Calculated properties

[DD-PBE0 on HSE06 geometries] monoclinic hafnium oxide, Y–Y defect pair (Y_Hf–Y_Hf), charge -1, spin 1/2, about C1 symmetry (remark: a lower, rearranged state exists): net spin on all the Hf atoms = -0.02 electrons, net spin on all the O atoms = 1.03 electrons, net spin on all the Y atoms = -0.01 electrons